* In-Ga-Zn oxide (amorphous, 2:3:1 metal atomic ratio), O atom (bonded to 1 In and 2 Ga; 3.81 Å from the defect) at interstitial H (charge +1; as a hydroxyl; nearest metals Ga at 2.3 Å, Zn at 2.5 Å, In at 2.6 Å, Ga at 3.0 Å and In at 3.2 Å): DFT (r2SCAN) (remark: not checked against measurements; a learned potential made the glass; without the cell's charged background, about 0.2 eV higher per unit of positive charge; with the core hole its sign may differ) initial-state O 1s binding-energy shift (relative to its element's mean in the defect-free film) 0.62 eV, initial-state O 1s binding-energy shift (relative to the same atom without the defect) 0.65 eV
* bare (110)-oriented tantalum surface, O atom (in C3H7O; bonded to C, and to 3 Ta of the surface) of reacted iPrOH (split into C3H7O (on Ta) and H (on Ta)), coverage = 0.81/nm2: r2SCAN ΔSCF on r2SCAN+rVV10 geometries (remark: other products may be lower) core-level O 1s binding energy (from the Fermi level, calibrated to one measured line) 532.16 eV
* bixbyite In2O3 (Ia-3), Ga substitutional on In complexed with an interstitial F atom (Ga_In–F_i), charge 0, spin 1/2, on the In site with 6 O at a mean 2.18 Å, about C1 symmetry, nucleus: Ga with 6 O at 1.93 to 2.12 Å, part of the defect, 1.95 Å from the atom with the most spin: hybrid DFT (HSE06) quadrupole coupling eQVzz/h of ⁶⁹Ga -20.5 MHz, field-gradient asymmetry η 0.59, net spin on the atom (in its Voronoi cell) -0.009 electrons, net s spin on the atom (in its PAW sphere) -0.005 electrons, net p spin on the atom (in its PAW sphere) -0.008 electrons, net d spin on the atom (in its PAW sphere) 0.001 electrons
* Ru(0001) covered by a quarter monolayer of hcp-hollow O in a (2×2) structure, band of the in-plane vibration of H bonded to three Ru (the higher in wavenumber of 2 such; 2 modes per cell) at the reacting site after the step H2 → H* + H* (H2 dissociates at a bond to H), lateral cell size 1.0 nm²: r2SCAN+rVV10 (remark: such values missed their lab check in r2SCAN+rVV10; the product may have lower forms) harmonic wavenumber of the band's lowest mode 802 cm-1, harmonic wavenumber of the band's highest mode 829 cm-1
* H-Si(111) surface with each top Si atom singly terminated, etch step (*Si)GeH2Cl + H(g) → *Si• + GeH3Cl(g) (H• breaking the last Ge-Si back bond, from the Ge side), periodic slab with a lateral area of 1.15 nm²: r2SCAN+rVV10 zero-point correction to the reaction energy (from the separated reactants to the separated products) 0.18 eV
* O-terminated TiN(111) (1 ML of O on the sites of the next N layer, with H on one third of the O atoms), Ti atom (in Cl3Ti; bonded to 3 Cl, and to 3 O of the surface) of the adsorbed product of the step O-H* + TiCl4 → O-TiCl3* + HCl, coverage = 1.08/nm2: PBEsol ΔSCF on r2SCAN+rVV10 geometries (remark: its lab check passed, but had no case like this; an idealized termination; its calibration, in a metal, may not carry over; the product may have lower forms; less sure for a transition metal in a compound) core-level Ti 2p3/2 binding energy (from the Fermi level, calibrated to one measured line) 455.99 eV
* normal Si-Si bond with 2 extra H atoms near the interface of SiO2 on the (001) face of Si0.5Ge0.5 strained to Si, 1.6 angstroms inside the Si0.5Ge0.5 from interface 1: TASK (remark: one site in one model; one charge is only metastable; the passivant doesn't stay bonded at the defect; the defect moves or rebonds away from this site; includes a wider rearrangement of the stack; its rebonding leaves an atom further out short of a bond; its depth differs with its charge; the same calculation in HSE06 missed its lab check) transition level above valence band of Si0.5Ge0.5 (+1/0) -2.70 eV
* single H adatom on bare CoSi2(111), ending in a Si-Co-Si trilayer: r2SCAN+rVV10 (remark: this method missed its lab check on barriers) hopping diffusion barrier in the easiest direction 0.501 eV
* Al3Y (P63/mmc), interstitial N atom complexed with the Al vacancy (N_i–V_Al), in a hole beside the vacant site: LAK + defect scattering theory (remark: not checked against measurements) residual resistivity in the dilute limit (averaged over directions) 59.8 μΩ cm per at.%
* the reaction CH3* → CH2* + H* on Ni-terminated δ-Ni2Si(100) (axes b < a < c) precovered with 7.6 CH3 per nm², 1.05 nm² cell: harmonic transition-state theory on r2SCAN+rVV10//rev-vdW-DF2 (remark: the same calculation in rev-vdW-DF2 missed its lab check on clean surfaces' barriers; the layer rearranges into a higher form than its reference, and a lower one may exist; the search may have missed a lower arrangement of the layer) log10 of the forward rate constant in s⁻¹ (200 °C) 7.5, log10 of the forward rate constant in s⁻¹ (300 °C) 8.5, log10 of the forward rate constant in s⁻¹ (400 °C) 9.2, log10 of the backward rate constant in s⁻¹ (300 °C, per site at unit coverages) 9.9
* gaseous Zn(OH)(acac), name: (acetylacetonato)(hydroxo)zinc: G0W0@ωB97X-D3(BJ)//ωB97X-D3(BJ) (remark: not checked against measurements) binding energy of occupied level 14 (counted from the highest, with levels of like energy grouped) 15.9 eV, binding energy of occupied level 15 (counted from the highest, with levels of like energy grouped) 16.5 eV, binding energy of occupied level 16 (counted from the highest, with levels of like energy grouped) 16.7 eV, binding energy of occupied level 17 (counted from the highest, with levels of like energy grouped) 16.9 eV, binding energy of occupied level 18 (counted from the highest, with levels of like energy grouped) 17.2 eV, binding energy of occupied level 19 (counted from the highest, with levels of like energy grouped) 17.8 eV
* a single Al adatom at an A step (with a square microfacet) of Zr(0001): transition-state theory on RPBE with PBEsol's prefactor (remark: the same calculation in r2SCAN+rVV10 missed its lab check on barriers; the program warned about an electronic state; the slab's magnetism may be an artefact) rate per path of hopping on the terrace (25 °C) 3.5e+10 s⁻¹, rate per path of hopping on the terrace (100 °C) 8.9e+10 s⁻¹
* hafnon (HfSiO4), Ti substitutional on Hf complexed with an interstitial H atom (Ti_Hf–H_i), lowest formation energy configuration for each q: DFT (r2SCAN) (remark: not checked against measurements) lowest principal value of the elastic dipole (positive if it expands the crystal) (charge +1, Fermi level at the valence band top) -9.7 eV, middle principal value of the elastic dipole (positive if it expands the crystal) (charge +1, Fermi level at the valence band top) -5.2 eV, highest principal value of the elastic dipole (positive if it expands the crystal) (charge +1, Fermi level at the valence band top) -1.6 eV
* Sc-doped polar orthorhombic Hf0.5Zr0.5O2 (Pca2₁) with Sc on 12.5% of cation sites and charge-compensating vacancies on 3.12% of O sites, Hf14Zr14Sc4O62 SQS (one configuration), (111) film strained biaxially by +2%, collective polarization reversal with role reversal of polar and spacer layers: DFT (r2SCAN) (remark: not checked against measurements; the polar phase is strongly distorted) switching barrier 20.9 meV per formula unit, energy of the reversed state relative to the start, with the dopants left in place 13.7 meV per formula unit, spontaneous polarization (half the charge switched along c) 32.9 μC/cm²
* β-Si3N4(0001) with 6.0 NH2/nm² and 6.0 NH/nm², band of the skeletal bend at CH bonded to two C and Ru (mixed with the skeletal bend at Ru bonded to six C and N; skeletal bend at C bonded to O and Ru; the lower in wavenumber of 2 such; 2 modes per cell) at the reacting site after the step Ru(chd)(CO)3 → Ru(chd)(CO)2* + CO (chd = 1,3-cyclohexadiene), lateral cell size 1.5 nm²: rev-vdW-DF2 (remark: not checked against measurements; the product may have lower forms) infrared intensity (per cell, field normal to the surface) 8.3 km/mol
* amorphous In-Ga-Zn oxide (In:Ga:Zn = 3:1:2), In atom (with a share of the trapped electrons; neighbours O at 2.06, 2.15 and 2.16 Å; nearest metal In at 2.87 Å; 1.28 Å from the defect) at an O vacancy with one H 4.0 Å away (charge -1; as H on metal; the missing O was bonded to 2 In and 2 Zn; the metals nearest to the vacant site are In at 1.3 Å, In at 1.7 Å, In at 2.8 Å, Zn at 3.8 Å and Ga at 3.8 Å): LAK on r2SCAN geometries (remark: such values missed their lab check, which had only other elements; a learned potential made the glass; metals trap two of the electrons, and in HSE06 such forms are almost never as stable as charge +1) quadrupole coupling C_Q of ¹¹⁵In 379 MHz, field-gradient asymmetry η 0.57